DFT results

According to PBEsol, the point defect Na(Sr) in Sr₂N₂I in P-1, no. 2 (on 1 of 12 sublattice sites) (remark: doubtful: it relaxed to a cell whose proportions differ from the given one's by over 8%) has a density of states within about 0.4 eV of the Fermi level of 0.416 states/eV per atom.
According to HISS, the point defect V(C)[0] (site 1 of 4) in ordered Ge₁.₇₅Si₀.₂₅C in P3m1, no. 156 (36 atoms/cell) has a density of states within about 0.4 eV of the Fermi level of 0.106 states/eV per atom.
According to LDA, a neutral V interstitial in Mo2VSe6 in Cm (27-atom cell) has a density of states within about 0.4 eV of the Fermi level of 0.173 states/eV per atom, a spin polarisation near the Fermi level of 47.24 %, a net spin moment of the cell of 2.157 μB and a largest spin moment on one atom of 2.029 μB.
At the optPBE-vdW level, the point defect Pb(Mg) in Mg-Pd-Au compound Mg₂PdAu₆ in C2/m, no. 12 (on 1 of 8 sublattice sites) shows a density of states within about 0.4 eV of the Fermi level of 0.294 states/eV per atom.
According to BEEF-vdW, the V-Fe-Pd compound VFe₂Pd₆ in Fmmm, no. 69 (remark: doubtful) has a density of states within about 0.4 eV of the Fermi level of 0.809 states/eV per atom, a spin polarisation near the Fermi level of -52.29 % and a largest spin moment on one atom of 2.984 μB.
According to r2SCAN, the point defect Cu(Pd) in PdCoO₂ delafossite (on 1 of 7 sublattice sites) (remark: doubtful: the average over energy may be far from the value at the Fermi level itself, and can even change the other way) has a density of states within about 0.4 eV of the Fermi level of 0.189 states/eV per atom.
According to PBEsol, the point defect Ge(Sn) (site 2 of 3) in La-Pd-Cu-Sn compound La₂PdCu₃Sn₄ in C222, no. 21 (on 1 of 12 sublattice sites) has a density of states within about 0.4 eV of the Fermi level of 0.437 states/eV per atom.
At the vdW-DF-C09 level, the point defect V(Zr)[0] in YZrSe₃ (yttrium zirconium selenide) in P-1, no. 2 (30 atoms/cell) shows a density of states within about 0.4 eV of the Fermi level of 0.288 states/eV per atom.
According to HSE06, the point defect Ni(Zn) in Nb-Zn-Al compound Nb₂ZnAl₃ in P6₃/mmc, no. 194 (on 1 of 6 sublattice sites) has a density of states within about 0.4 eV of the Fermi level of 0.266 states/eV per atom.
At the BEEF-vdW level, the Ti-Pd-Cu compound Ti₂Pd₅Cu in I4/mmm, no. 139 shows a density of states within about 0.4 eV of the Fermi level of 1.068 states/eV per atom, a spin polarisation near the Fermi level of 34.10 % and a largest spin moment on one atom of 0.433 μB.
According to PBEsol, Zr₄NbCN₄ in R-3m, no. 166 (remark: doubtful: it relaxed to a cell whose proportions differ from the given one's by over 8%) has a density of states within about 0.4 eV of the Fermi level of 0.321 states/eV per atom.
According to AM05+SOC, the point defect Ni(Rh) (site 2 of 2) in Rh-In compound Rh₃In in I4/mmm, no. 139 (dopant: Ni, 16.7%) has a density of states within about 0.4 eV of the Fermi level of 1.132 states/eV per atom, a net spin moment of the cell of 0.848 μB, a largest spin moment on one atom of 0.255 μB and a largest orbital moment on one atom, in size of 0.014 μB.
At the PBEsol level, Ta2Te5Se3 in Pm shows a density of states within about 0.4 eV of the Fermi level of 0.324 states/eV per atom and an energy of mixing from TaTe4 and TaSe4 in the P4/mcc structure of -3.772 meV/atom.
At the vdW-DF2 level, the point defect Sn(Ga) (9-fold site) in Hf-Co-Ga compound Hf₃Co₂Ga₄ in P-6, no. 174 (dopant: Sn, 12.5%) shows a density of states within about 0.4 eV of the Fermi level of 0.464 states/eV per atom.
At the HISS level, the Co-Al compound Co₇Al in Fm-3m, no. 225 (remark: doubtful: the cells may be in different spin or electronic states, so their differences needn't come from the stated change) shows a density of states within about 0.4 eV of the Fermi level of 0.264 states/eV per atom, a spin polarisation near the Fermi level of -17.83 % and a largest spin moment on one atom of 1.743 μB.
According to GFN1-xTB (tight binding), Sn substituting for Se (site 4 of 4) in NbSe2 in P-6m2 (1 in 24) has a density of states within about 0.4 eV of the Fermi level of 1.157 states/eV per atom.
At the SOGGA level, the point defect V(In)[0] (site 1 of 8) in In₈N₃Sb₅ in Cm, no. 8 (48 atoms/cell) shows a density of states within about 0.4 eV of the Fermi level of 0.284 states/eV per atom.
According to PBEsol, the point defect V(Pt)[0] (site 2 of 5) in Mo-Cr-Pt compound MoCrPt₁₄ in P4/mmm, no. 123 (32 atoms/cell) has a density of states within about 0.4 eV of the Fermi level of 1.116 states/eV per atom, a spin polarisation near the Fermi level of 15.08 %, a net spin moment of the cell of 4.08 μB and a largest spin moment on one atom of 2.464 μB.
At the optB88-vdW level, TaW₄S₉Te in R3m, no. 160 shows a density of states within about 0.4 eV of the Fermi level of 0.167 states/eV per atom.
According to HSE06, a neutral Sb vacancy in NpSbSe in P4/nmm (24-atom cell) has a density of states within about 0.4 eV of the Fermi level of 0.168 states/eV per atom, a spin polarisation near the Fermi level of 31.18 %, a net spin moment of the cell of 31.05 μB and a largest spin moment on one atom of 3.674 μB.
According to PBEsol, the point defect C(N) (site 1 of 8) in ordered Zr₀.₅Ti₀.₅N in P4mm, no. 99 (dopant: C, 6.25%) has a density of states within about 0.4 eV of the Fermi level of 0.390 states/eV per atom.
According to r²SCAN+SOC, the Co-Ga-Al compound CoGa₂Al₆ in P31m, no. 157 has a density of states within about 0.4 eV of the Fermi level of 0.269 states/eV per atom.
At the HISS level, Ir substituting for Co in FeCoNi2B2 in Cm (1 in 6) shows a density of states within about 0.4 eV of the Fermi level of 0.183 states/eV per atom, a spin polarisation near the Fermi level of 12.27 % and a largest spin moment on one atom of 3.107 μB.
According to HSE12s, the Zr-Ni-Al compound Zr₂NiAl₈ in P4/mmm, no. 123 has a density of states within about 0.4 eV of the Fermi level of 0.319 states/eV per atom.
At the HSEsol level, the point defect Ag(Ir) in Ti-Ir-Au compound TiIrAu in C2/m, no. 12 (on 1 of 12 sublattice sites) shows a density of states within about 0.4 eV of the Fermi level of 0.362 states/eV per atom.
According to r2SCAN, the point defect Ga(Si) (next to 3 C) in Ge₂SiC in Pm, no. 6 (on 1 of 6 sublattice sites) has a density of states within about 0.4 eV of the Fermi level of 0.074 states/eV per atom.
According to SCAN+rVV10, Si₈Ge₅CSn₂ in Pm, no. 6 has a density of states within about 0.4 eV of the Fermi level of 0.111 states/eV per atom.
At the r²SCAN+D3(BJ)-ATM+SOC level, the point defect P(As) in CaTaAs₂ (calcium tantalum arsenide) in R-3m, no. 166 (on 1 of 14 sublattice sites) shows a density of states within about 0.4 eV of the Fermi level of 0.415 states/eV per atom.
At the r2SCAN level, the point defect V(Mo)[0] (site 2 of 5) in W-Mo-Al compound WMo₁₄Al in P4/mmm, no. 123 (32 atoms/cell) shows a density of states within about 0.4 eV of the Fermi level of 0.647 states/eV per atom.
At the PBEsol level, Nb substituting for La in La2BiO2 in I4/mmm (1 in 10) shows a density of states within about 0.4 eV of the Fermi level of 0.298 states/eV per atom.
According to r²SCAN+rVV10, the point defect Hg(Ag) (site 2 of 2) in Ag-Cu-Zn compound Ag₃CuZn₁₂ in P4/mmm, no. 123 (dopant: Hg, 8.33%) has a density of states within about 0.4 eV of the Fermi level of 0.246 states/eV per atom.
At the r2SCAN level, the Ta-Ir compound Ta₈Ir in I4/mmm, no. 139 shows a density of states within about 0.4 eV of the Fermi level of 0.888 states/eV per atom.